HISS run on tetragonal KNa₂CrO₄ (I-42m, tetragonal), (100) face, 11.5 Å thin film finished: theoretical band gap = 3.12 eV